First-principles data

r2SCAN+rVV10 run on wurtzite-phase GaN(0001) film with top and bottom RhAl(110) electrodes shorted together, 8 cation planes thick, CsCl-type RhAl strained to fit the film, abrupt single-domain model, at the interface that the polarization points away from (remark: not checked against measurements; the electrode is strained by up to 7.4%) finished: N_contacts/A for Ga(film)–Al(electrode) = 2.3 per nm², shortest Ga(film)–Al(electrode) distance = 2.70 angstrom, average length of interfacial contacts between Ga atoms of the film and Al atoms of the electrode = 2.70 angstrom, N_contacts/A for Ga(film)–Rh(electrode) = 4.6 per nm², shortest Ga(film)–Rh(electrode) distance = 3.03 angstrom, average length of interfacial contacts between Ga atoms of the film and Rh atoms of the electrode = 3.03 angstrom